DFT results

r²SCAN+rVV10 run on NH2-terminated α-cristobalite SiO2(101) at 4.9 NH2 nm⁻², etch step (*O)3Si(NH2) + HF(g) → (*O)3SiF + NH3(g) (HF replacing NH2), cell area 1.63 nm² (remark: the surface is metastable, as it has a lower form) finished: barrier ZPE correction (referenced to the adsorbed initial state) = -0.03 eV, ZPE correction to E_TS (referenced to the separated reactants) = 0.07 eV, ZPE correction to the reactant adsorption energy = 0.1 eV, ZPE correction to the reaction energy (separated reactants → separated products) = 0.04 eV